Simulation summary

| Compound | Symmetry | Case | Functional | Average volume per atom [Å³ per atom] |
|---|---|---|---|---|
| Si3GeSn2 | Imm2 | +1.6% uniaxial strain along [001] | DFT (LDA) | 24.3 |